Calculated properties

r²SCAN+SOC predicts that the (100) surface of Ru$_{3}$Rh in Imm2 (4.0 Å thick film) has a density of states N(E) averaged over approximately E$_{F}$ ± 0.2 eV of 1.609 states/eV per atom. vdW-DF3-opt1 predicts that the (11$\bar{2}$0) surface of LaNiCu$_{2}$ in R3m (4.1 Å thick film) has a density of states N(E) averaged over approximately E$_{F}$ ± 0.2 eV of 0.602 states/eV per atom. SOGGA gives SrCuSn$_{2}$ in Cmcm a density of states N(E) averaged over approximately E$_{F}$ ± 0.2 eV of 0.337 states/eV per atom. PBEsol predicts that a slab cut parallel to the (100) plane of TiTaSi (thickness t ≈ 11 Å (ordered-cell indices), Zr substitution at the outermost Ti sites) has a density of states N(E) averaged over approximately E$_{F}$ ± 0.2 eV of 0.800 states/eV per atom. PBEsol gives the (11-20) surface of EuCdPb in P63mc (10.0 Å film) (remark: doubtful) a density of states N(E) averaged over approximately E$_{F}$ ± 0.2 eV of 1.794 states/eV per atom. HSE06 predicts that the (100) surface of Sr2NiO3Cl in P4/nmm (9.5 Å film) has a density of states N(E) averaged over approximately E$_{F}$ ± 0.2 eV of 0.063 states/eV per atom, a spin polarization near E$_{F}$ of 99.90 % and a maximum spin magnetic moment on a single atom of 1.099 μ_B. HSE06 gives Zr$_{3}$FeAl$_{3}$Si$_{2}$ in P$\bar{6}$2m a density of states N(E) averaged over approximately E$_{F}$ ± 0.2 eV of 0.436 states/eV per atom. v2-sregTM predicts that the (0001) surface of Ta4Nb3 in R-3m (13.2 Å film) has a density of states N(E) averaged over approximately E$_{F}$ ± 0.2 eV of 1.230 states/eV per atom. HSE06 predicts that NbCr in Pm-3m has a density of states N(E) averaged over approximately E$_{F}$ ± 0.2 eV of 0.661 states/eV per atom and a mean Fermi speed of 6.943 10⁵ m/s. LDA predicts that the (10$\bar{1}$0) surface of Hf$_{6}$GaBi$_{2}$ in P$\bar{6}$2m (13.1 Å thick film) has a density of states N(E) averaged over approximately E$_{F}$ ± 0.2 eV of 0.927 states/eV per atom. r²SCAN gives CrB-type niobium monoboride a density of states N(E) averaged over approximately E$_{F}$ ± 0.2 eV of 0.237 states/eV per atom and a mean Fermi speed of 5.818 10⁵ m/s. PBEsol gives the (001) surface of Sr2AlO4 in I4/mmm (6.2 Å film) a density of states N(E) averaged over approximately E$_{F}$ ± 0.2 eV of 1.085 states/eV per atom. r²SCAN+SOC gives the (10-10) surface of Zr3C2N in P-3m1 (5.7 Å film) a density of states N(E) averaged over approximately E$_{F}$ ± 0.2 eV of 0.591 states/eV per atom. PBEsol gives a slab cut parallel to the (001) plane of Ni$_{4}$Au$_{2}$Si$_{7}$ (≈8 Å thick, Ni → Pd substitution at the outermost Ni sites) a density of states N(E) averaged over approximately E$_{F}$ ± 0.2 eV of 0.402 states/eV per atom. PBEsol gives a (001) film of LuSn2 (about 8 Å thick, with Sc for the outermost Lu) a density of states N(E) averaged over approximately E$_{F}$ ± 0.2 eV of 0.547 states/eV per atom. LDA predicts that the (110) surface of VIr$_{3}$In$_{2}$ in P4/mmm (4.1 Å thick film) has a density of states N(E) averaged over approximately E$_{F}$ ± 0.2 eV of 0.770 states/eV per atom. WC predicts that a slab cut parallel to the (110) plane of ordered PdIn$_{0.5}$Al$_{0.5}$ (≈9 Å thick, Al → Hf substitution at the outermost Al sites) has a density of states N(E) averaged over approximately E$_{F}$ ± 0.2 eV of 0.589 states/eV per atom. HSE06 gives the (100) surface of Ba$_{2}$Cu$_{3}$O$_{5}$ in Cmmm (4.0 Å thick film) a density of states N(E) averaged over approximately E$_{F}$ ± 0.2 eV of 0.373 states/eV per atom. WC gives Cd2 K1 Na1 Sb2 in P-3m1 a density of states N(E) averaged over approximately E$_{F}$ ± 0.2 eV of 0.050 states/eV per atom. HSE06 predicts that a (110) film of YScCu (about 12 Å thick (on the ordered crystal's own axes), with Pd for the outermost Cu) has a density of states N(E) averaged over approximately E$_{F}$ ± 0.2 eV of 0.634 states/eV per atom, a spin polarization near E$_{F}$ of 19.47 % and a maximum spin magnetic moment on a single atom of 0.140 μ_B. WC gives the (10-10) surface of Ta2RuN3 in P-62m (8.9 Å film) a density of states N(E) averaged over approximately E$_{F}$ ± 0.2 eV of 0.643 states/eV per atom. PBEsol gives a slab cut parallel to the (110) plane of Sc$_{2}$RuIr (≈9 Å thick, Ir → Co substitution at the outermost Ir sites) a density of states N(E) averaged over approximately E$_{F}$ ± 0.2 eV of 1.002 states/eV per atom, a spin polarization near E$_{F}$ of -20.51 % and a maximum spin magnetic moment on a single atom of 0.448 μ_B. r²SCAN+rVV10 gives the (10-10) surface of CaCu2Si in P63/mmc (10.5 Å film) (remark: doubtful) a density of states N(E) averaged over approximately E$_{F}$ ± 0.2 eV of 0.432 states/eV per atom. PBEsol predicts that the (10$\bar{1}$1) surface of CaPt$_{6}$B$_{2}$ in P6/mmm (10.8 Å thick film) has a density of states N(E) averaged over approximately E$_{F}$ ± 0.2 eV of 0.471 states/eV per atom.